At the HSE06+D3(BJ) level, an O dangling bond (backed by two Al) with F in place of the O near the interface of amorphous Al2O3 on monolayer MoS2 (1.7 Å into the amorphous Al2O3 from interface 1) (remark: one site in one model; shallow levels aren't counted) shows a q (stable for all E_F in the 1L-MoS2 gap) of 0.00 e.